At the DFT-r2SCAN level, VFeCoBe in F-43m shows a net magnetization of 0.0 μB/atom.
At the DFT-r2SCAN level, Eu₅SiO₄Cl₆ in No. 15 shows a net magnetization of 2.2 μB/atom.
According to r2SCAN+rVV10, ordered RbI₁.₅Br₁.₅ in No. 26 has a net magnetization of 0.0 μB/atom.
According to r2SCAN+rVV10, CONBr in Cmc21 has a net magnetization of 0.0 μB/atom.
According to DFT-r2SCAN, Cr₂RbH₆F in No. 36 has a net magnetization of 0.0 μB/atom.
According to DFT-r2SCAN, Fe₂F₅ in No. 10 has a net magnetization of 0.0 μB/atom.
According to DFT-r2SCAN, Bi₂MnTi₄Li in No. 140 (remark: the magnetic order is undecided) has a net magnetization of 0.0 μB/atom.
According to DFT-r2SCAN, Hg2SnSe4 in Pmn21 has a net magnetization of 0.0 μB/atom.
According to DFT-r2SCAN, PbNiSc in No. 189 has a net magnetization of 0.0 μB/atom.
According to r2SCAN+rVV10, Al₂PbGeO₆ in No. 148 has a net magnetization of 0.0 μB/atom.
At the DFT-r2SCAN level, CdMgCaAs₂ in No. 156 shows a net magnetization of 0.0 μB/atom.
At the DFT-PBE level, Ga₂MgSiN₄ in No. 36 shows a net magnetization of 0.0 μB/atom.
At the DFT-r2SCAN level, Cs2HgAuF6 in I4/mmm shows a net magnetization of 0.0 μB/atom.
According to DFT-PBE, CaMnN2 in R-3m has a net magnetization of 0.0 μB/atom.
At the PBE0 level, LaMgAuSb2 in P3m1 shows a net magnetization of 0.0 μB/atom.
According to DFT-r2SCAN, Bi₂Ga₂Ca in No. 166 has a net magnetization of 0.0 μB/atom.
At the r2SCAN+rVV10 level, RbAl3Ge3 in Pm-3n shows a net magnetization of 0.0 μB/atom.
At the DFT-PBE level, NiLi₂N in No. 191 shows a net magnetization of 0.0 μB/atom.
According to r2SCAN+U, FeKI₄ in No. 88 has a net magnetization of 0.0 μB/atom.
At the DFT-PBE level, spinel Ni₂CuS₄ shows a net magnetization of 0.0 μB/atom.
According to r2SCAN+U+rVV10, CsTi2Cl7 in I41/amd has a net magnetization of 0.0 μB/atom.
According to HSEsol, KInS2 in I4/mcm has a net magnetization of 0.0 μB/atom.
According to DFT-r2SCAN, Cu₅LiSi₂ in No. 123 has a net magnetization of 0.0 μB/atom.
At the DFT-r2SCAN level, AlAuMo in No. 91 shows a net magnetization of 0.0 μB/atom.
At the r2SCAN+rVV10 level, LaNiBe12 in Fm-3c shows a net magnetization of 0.0 μB/atom.
At the DFT-HSE06 level, LuKTe₂ in No. 194 shows a net magnetization of 0.0 μB/atom.
At the r2SCAN+U level, ZrCeBa₂O₆ in No. 12 shows a net magnetization of 0.0 μB/atom.
According to vdW-DF3-opt2, α-TiNBr in No. 59 has a net magnetization of 0.0 μB/atom.
According to PBE+U, CoF₃ in No. 15 has a net magnetization of 0.0 μB/atom.
At the DFT-r2SCAN level, Ni₃Sr in No. 166 (remark: the magnetic order is undecided) shows a net magnetization of 0.2 μB/atom.
At the DFT-r2SCAN level, P-AuBr shows a net magnetization of 0.0 μB/atom.
At the DFT-r2SCAN level, BiTl₅O₄ in No. 1 shows a net magnetization of 0.0 μB/atom.